First-principles data

SOGGA11 run on InAl2As2Sb in Pm finished: volume per atom = 26 Å³/atom
WC run on orthorhombic V2CuS4 in #44, at 10 gigapascals finished: volume per atom = 15 Å³/atom